Q: What does DFT (r2SCAN) give for VSbO5 (P21/c, no. 14)?
A: The density is 5.51 g/cm³, the energy above competing phases is 61 meV/atom and the cohesive energy is 4.98 eV/atom.

Task: estimate the DFT (PBEsol) result for AlBiLaSr2O4 (P4/nmm, no. 129).
Answer: density 6.47 g/cm³, energy above competing phases 38 meV/atom and states at Fermi level 0.07 per eV per atom

Task: estimate the r2SCAN+rVV10 result for the samarium indium sulfide Sm3InS (Pnma, no. 62).
Answer: density 7.13 g/cm³, energy above competing phases 20 meV/atom and states at Fermi level 0.61 per eV per atom

Task: estimate the rev-vdW-DF2 result for InSbSe (Pnma, no. 62).
Answer: density 5.76 g/cm³ and energy above competing phases 26 meV/atom

Task: estimate the DFT (r2SCAN) result for IrZn2 intermetallic (I4/mmm, no. 139).
Answer: density 13.15 g/cm³, energy above competing phases 68 meV/atom, cohesive energy 3.58 eV/atom and states at Fermi level 0.23 per eV per atom

Task: estimate the DFT (r2SCAN) result for the copper zinc aluminum telluride CuZn2AlTe4 (I-4, no. 82).
Answer: density 5.43 g/cm³, energy above competing phases 1 meV/atom and cohesive energy 2.93 eV/atom

Q: What does r2SCAN+rVV10 give for NH4In4IBr4 (P21/m, no. 11)?
A: The density is 4.55 g/cm³, the energy above competing phases is 24 meV/atom and the cohesive energy is 2.92 eV/atom.

Q: What does DFT (r2SCAN) give for Hf2Zr3AlSi2N (C2/c)?
A: The density is 7.84 g/cm³, the energy above competing phases is 59 meV/atom, the cohesive energy is 6.28 eV/atom and the states at Fermi level is 0.35 per eV per atom.

Q: What does DFT (r2SCAN) give for ScAl20N19 (P3m1)?
A: The density is 3.22 g/cm³, the energy above competing phases is 57 meV/atom, the cohesive energy is 5.70 eV/atom and the states at Fermi level is 0.03 per eV per atom.

Task: estimate the r2SCAN+rVV10 result for In2Ga2SnTe4 (C2).
Answer: density 5.55 g/cm³, energy above competing phases 38 meV/atom and cohesive energy 3.10 eV/atom

Q: What does DFT (r2SCAN) give for YbYHf2Si8C3N11 (P1)?
A: The density is 5.87 g/cm³, the energy above competing phases is 39 meV/atom and the cohesive energy is 6.32 eV/atom.

Task: estimate the DFT (r2SCAN) result for the thorium zirconium oxide ThZr3O8 (P-42m, no. 111).
Answer: density 7.13 g/cm³, energy above competing phases 74 meV/atom and cohesive energy 7.59 eV/atom